1. Ta4Nb2Mo5W [I4/mmm]: r2SCAN meta-GGA E_f -0.16 eV per atom
2. HfMoCu [P4/nmm, tetragonal]: MS-PBEl E_f -0.17 eV per atom
3. Ca3SbBr3 [Pm-3m, cubic]: r2SCAN meta-GGA E_f -2.03 eV per atom
4. lanthanum sulfide chloride (LaSCl) [Pnma, orthorhombic]: SevenNet-l3i5 (machine-learned potential) E_f -2.28 eV per atom
5. LaCo2In2B [P4/mmm, tetragonal]: HSE06 hybrid DFT (remark: doubtful) E_f -0.21 eV per atom
6. Mo3Rh2Pt [P4/mmm, tetragonal]: SevenNet-0 (machine-learned potential) E_f -0.31 eV per atom
7. BaPtSn2 [R-3m, rhombohedral]: DFT (PBEsol) E_f -0.76 eV per atom
8. Cu3AuAg8 [C2/m]: r2SCAN+D3(BJ)+SOC E_f 0.07 eV per atom
9. Mo2RuCu [Cmmm, orthorhombic]: DFT-LDA E_f 0.15 eV per atom
10. Mo2MnVPt4 [Cmmm, orthorhombic]: r2SCAN meta-GGA (remark: doubtful) E_f -0.42 eV per atom
11. Cs2SnClBr5 [I4mm, tetragonal]: HSE06 hybrid DFT E_f -1.46 eV per atom
12. WMoGeSi3 [P4/mmm, tetragonal]: PET-OMAD-S (machine-learned potential) E_f -0.42 eV per atom